Simulation summary

- BaEu<sub>5</sub>Ca<sub>2</sub>Mg<sub>4</sub> (I4/mmm): GGA-PBEsol net magnetic moment 3.10 μB per atom
- MnAl2Te4 (I-42m), +2.25% shear strain between [001] and [110]: GGA-PBEsol net magnetic moment 0.00 μB per atom
- FeIr<sub>7</sub> (Fm-3m), under 15 GPa: HISS (remark: not the ground state) net magnetic moment 0.64 μB per atom
- Pb<sub>2</sub>Fe<sub>2</sub>OS<sub>2</sub>F<sub>2</sub> (I4/mmm), (001) biaxial strain, ε = -2%: HSE net magnetic moment 0.89 μB per atom
- AlB2-type MnB2 (P6/mmm), +1.5% uniaxial strain along [1-100], other dimensions held: GGA-PBEsol net magnetic moment 0.00 μB per atom [experiment: unstrained MnB2 (AlB2 type, P6/mmm): saturation moment per atom = 0.0633 μB]
- hexagonal Ni<sub>3</sub>In, -1.6% uniaxial strain parallel to [1-100]: rev-vdW-DF2 net magnetic moment 0.13 μB per atom
- Co<sub>7</sub>Al (Fm-3m): PBEsol+SOC net magnetic moment 1.26 μB per atom
- CaMnF<sub>6</sub> (R-3), -3% uniaxial strain parallel to [0001]: optB86b-vdW+U net magnetic moment 0.38 μB per atom
- VO<sub>2</sub> (P6<sub>3</sub>mc): GGA-PBEsol net magnetic moment 0.33 μB per atom
- HfVSi<sub>2</sub>O<sub>7</sub> (C2): rSCAN net magnetic moment 0.27 μB per atom
- TiCo<sub>2</sub>In (Fm-3m): WC net magnetic moment 0.27 μB per atom
- HfCo<sub>2</sub>Au (P4/mmm): LDA+SOC net magnetic moment 0.21 μB per atom
- Fe<sub>2</sub>Pd<sub>3</sub>Cu (P4/mmm): WC net magnetic moment 1.13 μB per atom
- DyRu2P2 (I4/mmm): PBEsol+SOC net magnetic moment 0.92 μB per atom
- Ti<sub>2</sub>CuPd<sub>5</sub> (I4/mmm), (001) biaxial strain, ε = -2.4%: GGA-PBEsol (remark: doubtful: two programs disagree under PBEsol) net magnetic moment 0.12 μB per atom
- Fe<sub>2</sub>CuPt (P4/mmm): r²SCAN net magnetic moment 1.61 μB per atom
- Co<sub>5</sub>PtNi<sub>2</sub> (I4/mmm): N12 net magnetic moment 1.22 μB per atom
- PbRuTeO<sub>6</sub> (P312), under 10 GPa: r²SCAN net magnetic moment 0.22 μB per atom
- LaMn<sub>2</sub>Ge<sub>2</sub>N (Cmmm): HSE03 net magnetic moment 0.00 μB per atom
- VCo3Al2 (P4/mmm), on the lattice of ZrCo3Al2: GGA-PBEsol net magnetic moment 0.36 μB per atom
- NiCu (I4<sub>1</sub>/amd), in the AuCu lattice: r²SCAN net magnetic moment 0.37 μB per atom
- HgMn<sub>3</sub>S<sub>2</sub>Te<sub>2</sub> (R3m), in the HgZn<sub>3</sub>S<sub>2</sub>Te<sub>2</sub> lattice: HSE net magnetic moment 1.88 μB per atom
- Mg<sub>2</sub>Mn<sub>2</sub>SeTe<sub>3</sub> (P-4m2): r2SCANh (remark: not the ground state) net magnetic moment 1.25 μB per atom
- Zr2Co2Au (Immm): HSE (remark: doubtful: it relaxed to a cell whose proportions differ from the given one's by over 8%) net magnetic moment 0.33 μB per atom